First-principles data

| Compound | Symmetry | System | Theory | Remark | Result |
|---|---|---|---|---|---|
| Ga$_{2}$AlN$_{3}$ | P3m1 | - | DFT (PBE) | - | unit-cell edge length a 3.188 angstrom; cell parameter along the c axis 15.52 angstrom; ρ 5.067 g cm⁻³; average nearest-neighbor distance 1.936 angstrom |
| Bi2O2Se | I4/mmm | +4.5% uniaxial strain along [001] | DFT (PBEsol) | without LO-TO splitting | ω$_{max}$(Γ) 435 cm⁻¹ |
| SnSiO$_{4}$ | Cmmm | - | DFT (PBEsol) | - | lowest zone-center optical phonon frequency (negative if imaginary) 135.0 cm⁻¹; mean clamped-ion dielectric constant 4.080; n$_{avg}$ (long-wavelength limit, mean over directions) 2.020 |
| BaInBO$_{3}$F$_{2}$ | P-62c | - | DFT (r2SCAN) | - | elastic tensor component C$_{33}$ 92.72 GPa; elastic tensor component C$_{44}$ 34.29 GPa |
| BeBi$_{2}$TiO$_{6}$ | P4mm | - | DFT-LDA | - | harmonic average of the effective mass of holes over crystal directions 0.576 m₀ |
| GaB$_{2}$Al$_{3}$P$_{6}$ | P31m | - | DFT (PBEsol) | - | ρ 2.900 g cm⁻³; average nearest-neighbor distance 2.135 angstrom; unit-cell edge length a 6.244 angstrom; cell parameter along the c axis 6.073 angstrom; mean distance between the P site and its first-shell neighbors 2.129 angstrom |
| MgIr$_{2}$O$_{4}$ | Fd-3m | (001) biaxial strain, ε$_{∥}$ = +3%, ε$_{⊥}$ = 0 | HSE06@PBE | - | computed electronic band gap 2.40 eV |
| AgSe | F-43m | - | DFT (PBE) | - | cell volume per atom 26.5 A^3/atom |
| Cd$_{2}$Zn$_{2}$S$_{3}$Se | P3m1 | - | DFT (r2SCAN) | - | harmonic average of the effective mass of holes over crystal directions 0.439 m₀; arithmetic mean of the Voigt and Reuss shear moduli 22.51 GPa; E$_{VRH}$ 60.38 GPa; elastic tensor component C$_{11}$ 90.52 GPa; elastic tensor component C$_{12}$ 48.00 GPa |
| BeZnS$_{2}$ | P3m1 | biaxial ε$_{∥}$ = -1.5%, (0001) plane | DFT (PBE) | - | cell volume per atom 16.9 A^3/atom |
| ZrCoNiSi$_{2}$ | I-4m2 | - | DFT (PBEsol) | - | cell volume per atom 13.3 A^3/atom |
| In$_{2}$GaScN$_{4}$ | I-4 | biaxial ε$_{∥}$ = +1.6%, (100) plane | DFT (PBEsol) | doubtful | harmonic average of the effective mass of holes over crystal directions 1.688 m₀ |
| V$_{3}$NbC$_{3}$Si | Immm | - | PET-OMAD-S (machine-learned potential) | - | arithmetic mean of the Voigt and Reuss shear moduli 102.8 GPa; E$_{VRH}$ 268.4 GPa; Poisson's ratio (Voigt–Reuss–Hill average) 0.305; longitudinal sound velocity v$_{l}$ (polycrystalline) 7.856 km s⁻¹; polycrystalline shear wave velocity 4.159 km s⁻¹; Debye temperature from elastic constants 625.8 K |
| YPbPS | P4/mmm | - | DFT (PBE) | doubtful | N(E) within ~0.2 eV of E$_{F}$ 0.054 states/eV per atom |
| WMo | Cmme | biaxial ε$_{∥}$ = +1.6%, (001) plane | DFT (PBEsol) | - | longest W bond length in the first coordination shell 2.765 angstrom; lattice strain perpendicular to the (001) planes -1.467 % |
| GeF$_{4}$ | - | two-dimensional crystal | r2SCAN+SOC | - | electron affinity 5.54 eV |